r2SCAN+rVV10 predicts that neutral Ru_Cr in CrRu3 [Imm2] (36-atom cell) has a DOS within ~0.4 eV of EF of 0.911 states/eV per atom.

DFT-LDA predicts that rhombohedral elemental antimony (remark: doubtful) has a DOS within ~0.4 eV of EF of 0.219 states/eV per atom.

r2SCAN meta-GGA predicts that C_B in CrB-type manganese monoboride (12.5% C) has a DOS within ~0.4 eV of EF of 0.365 states/eV per atom, a spin polarization ratio near the Fermi energy of 2.79 %, a net spin magnetisation per cell of 15.94 μB and a maximum local spin moment of 2.174 μB.

r2SCAN meta-GGA gives Sc_Hf in Hf2Fe3Al [P63/mmc] (1 in 12) a DOS within ~0.4 eV of EF of 0.628 states/eV per atom, a spin polarization ratio near the Fermi energy of -15.46 %, a net spin magnetisation per cell of 24.45 μB and a maximum local spin moment of 2.118 μB.

r2SCAN+SOC gives Sr_La in LaPt2B [P3212] (1 in 9) a DOS within ~0.4 eV of EF of 0.273 states/eV per atom.

r2SCAN+D3(BJ)-ATM predicts that NbWSi2C4 [P3m1] has a DOS within ~0.4 eV of EF of 0.336 states/eV per atom.

DFT-LDA predicts that Zn_In in CaAu2In [P63/mmc] (1 in 8) has a DOS within ~0.4 eV of EF of 0.398 states/eV per atom.

r2SCAN meta-GGA predicts that Bi_Ti in anti-CdI2-type dititanium monoxide (1 in 18) has a DOS within ~0.4 eV of EF of 0.484 states/eV per atom.

HSE06 hybrid DFT predicts that neutral v_Y (next to 3 Ga and 5 Zn) in Y4Zn3Ga [R-3m] (32-atom cell) has a DOS within ~0.4 eV of EF of 0.621 states/eV per atom.

HSE06 hybrid DFT predicts that Ag_Ca in CaTi2O4 [Cmcm] (1 in 6) has a DOS within ~0.4 eV of EF of 0.124 states/eV per atom.

GFN1-xTB (tight binding) predicts that Si5C [P-3m1] has a DOS within ~0.4 eV of EF of 0.086 states/eV per atom.

rVV10 predicts that Pt substituting for Ta (site 3 of 3) in TaSe2 [P-6m2] (6.25% Pt) (remark: doubtful: the cells may differ in a second way, such as a distortion that only some of them made, so their differences needn't come from the stated change) has a DOS within ~0.4 eV of EF of 0.580 states/eV per atom.

r2SCAN meta-GGA gives Nb3B4 [Immm] a DOS within ~0.4 eV of EF of 0.286 states/eV per atom.

r2SCAN meta-GGA predicts that Sn_In in Hf6PdIn2 [P-62m] (1 in 6) has a DOS within ~0.4 eV of EF of 0.811 states/eV per atom.

r2SCAN+SOC predicts that MgSc2ZrO [P2/m] has a DOS within ~0.4 eV of EF of 0.618 states/eV per atom.

GGA-PBEsol predicts that neutral v_Pt in Sr2PtAl [R3m] (28-atom cell) has a DOS within ~0.4 eV of EF of 0.850 states/eV per atom.